{"formula": "Ti3IrRhIn3", "sg": "#174", "xc": "PET-MAD-S 1.6 (machine-learned potential)", "formation enthalpy [eV per atom]": -0.6}
{"formula": "Ca3GaN3", "sg": "#123", "xc": "PET-MAD-S 1.6 (machine-learned potential)", "bulk modulus K [GPa]": 77}
{"formula": "SrCa2Bi2", "sg": "#164", "xc": "PBEsol", "θD from the mean sound velocity [K]": 170.3}
{"formula": "Ti3NbCN3", "sg": "#25", "xc": "TM", "near-Fermi-level density of states (DOS, window half-width ≈ 0.2 eV) [states/eV per atom]": 0.390}
{"formula": "PtIr", "sg": "#59", "xc": "r2SCAN", "polycrystalline transverse sound velocity [km s⁻¹]": 2.560, "θD from the mean sound velocity [K]": 347.0}
{"formula": "BaNi2Pb2O7", "sg": "#139", "xc": "r2SCAN", "remark": "not the ground state", "formation enthalpy [eV per atom]": -1.3}
{"formula": "NiGe", "sg": "#129", "xc": "LAK", "formation enthalpy [eV per atom]": -0.1}
{"formula": "Mg2Zn4Se3Te3", "sg": "P3m1", "case": "on the lattice of Cd2Zn4Se3Te3", "xc": "HSE06", "theoretical min. direct gap [eV]": 1.549}
{"formula": "MgTi2Pt2", "sg": "#71", "case": "constrained to the MgSc2Pt2 lattice", "xc": "AM05", "near-Fermi-level density of states (DOS, window half-width ≈ 0.2 eV) [states/eV per atom]": 1.121, "spin polarization around the Fermi energy [%]": 24.28, "highest spin moment of any atom [Bohr magnetons]": 0.236}
{"formula": "Mg4As2O", "sg": "#139", "xc": "r2SCAN", "mean atomic volume [A^3/atom]": 16}
{"formula": "ScAg2Si2", "sg": "I4/mmm", "xc": "optPBE-vdW", "lowest ω_opt(Γ) (< 0 if imaginary) [cm^-1]": 67.53}
{"formula": "Ca2AlGaO5", "sg": "#8", "xc": "r2SCAN", "remark": "doubtful", "direction-averaged hole mass mh (harmonic mean) [mₑ]": 1.327}
{"formula": "Zr2CoNi", "sg": "P21/m", "case": "at 8 GPa", "xc": "WC", "near-Fermi-level density of states (DOS, window half-width ≈ 0.2 eV) [states/eV per atom]": 0.789}
{"formula": "Cd2HgSe3", "sg": "#9", "case": "biaxial ε∥ = +0.75%, (001) plane", "xc": "MACE-MPA-0 (machine-learned potential)", "lowest ω_opt(Γ) (< 0 if imaginary) [cm^-1]": 25.97}
{"formula": "NiPd3Si8", "sg": "Pm-3m", "xc": "HSE06", "theoretical bandgap energy [eV]": 0.0}
{"formula": "Ti2SeS", "sg": "#74", "case": "constrained to the Zr2SeS lattice", "xc": "PBEsol", "theoretical bandgap energy [eV]": 0.0}